1. L10 PdZn: HSE06 (remark: not checked against measurements) Fermi surface area summed over both spins 27.6 Å⁻², mean Fermi velocity 14.2 ×10⁵ m/s, density of states at the Fermi level 0.175 states/(eV atom)
2. unsupported (001) nanosheet comprising 3 cationic layers of orthorhombic Pca21-HfO2, P_s along c, 1×2 surface mesh, O²⁻ added to and removed from the positive and negative faces respectively, 1 each per 52 Å² cell: one-shot HSE06 on r²SCAN+rVV10 orbitals and geometries (remark: not checked against measurements; it may have no barrier to the lower form; only metastable) surface energy (mean of both faces) 1.9 J/m2, energy relative to the bulk monoclinic (P21/c) phase 1132.7 meV per cation, energy change from the bare film (per pair of charges put on the faces, negative if favorable) -2.159 eV, change in ionisation energy from the bare film (from the bulk band edge, mean of both faces) 0.60 eV
3. a-HfO2 on a-In3GaZn2O8, O atom (bonded to 1 Zn at 1.96 Å and 3 In at 2.12 to 2.37 Å; 6.4 Å into the amorphous In3GaZn2O8 from the interface) in a stack: r²SCAN ΔSCF on HSE06 geometries (remark: atoms' shifts narrowly missed their lab check; one small model of the interface) core-level O 1s binding-energy shift (relative to the mean line inside the amorphous In3GaZn2O8) -0.06 eV
4. decomposition of adsorbed CCNC to adsorbed C2 and adsorbed CN on Al/Co-terminated CoAl(110): harmonic transition-state theory on optB88-vdW//rev-vdW-DF2 (remark: the same calculation in rev-vdW-DF2 missed its lab check on barriers) log10 of the forward rate constant in s⁻¹ (200 °C) 5.3, log10 of the forward rate constant in s⁻¹ (300 °C) 6.5, log10 of the forward rate constant in s⁻¹ (400 °C) 7.4
5. Mo_i in amorphous ZrB2, largest interstitial voids as initial sites, relaxed, arithmetic mean over sites: r2SCAN (remark: a learned potential made the glass) Bader charge of Mo (at the easiest hop's saddle) 0.24 e, Bader volume of Mo (at the easiest hop's saddle) 17.2 Å³, magnetic moment of Mo (at the easiest hop's saddle) 0.0 μB, distance from Mo to its nearest atom (at the easiest hop's saddle) 2.15 Å
6. Ga2O3 in the amorphous phase, O atom (bonded to 4 Ga; 3.22 Å from the defect) at interstitial H (charge +1; as a hydroxyl; nearest metals Ga at 2.3 Å, Ga at 2.4 Å, Ga at 2.4 Å, Ga at 2.8 Å and Ga at 3.0 Å): r2SCAN (remark: not checked against measurements; a learned potential made the glass; without the cell's charged background, about 0.2 eV higher per unit of positive charge; with the core hole its sign may differ) initial-state O 1s binding-energy shift (relative to its element's mean in the defect-free film) 0.75 eV, initial-state O 1s binding-energy shift (relative to the same atom without the defect) 0.40 eV
7. MoN(ads) on Mo(111): RPBE//rev-vdW-DF2 (remark: the same calculation in rev-vdW-DF2 missed its lab check) formation energy (against Mo(s), NH3(g) and H2(g)) 0.09 eV
8. proton bound to O at the 180° domain wall on (100) in tetragonal PbTiO3, epitaxially strained to SrTiO3 (a and b fixed), charge state q = +1, defect at fractional coordinates (0.5, 0.5, 0) of the non-polar parent cell, one defect per 65 Å² of wall, planar wall motion: LDA on r²SCAN+rVV10 geometries (remark: not checked against measurements; the path didn't fully converge; the true top may be higher; uncorrected for its images' field, which can attract the wall; may not be converged with the cell's length) barrier for the wall to step through the defect (easier direction) 0.188 eV, barrier for the wall to step through the defect (harder direction) 0.189 eV, highest overall climb for the wall to pass the defect (easier direction) 0.533 eV, highest overall climb for the wall to pass the defect (harder direction) 0.535 eV